1. Ca3O6Pt [#148]: r2SCAN bulk modulus 112 GPa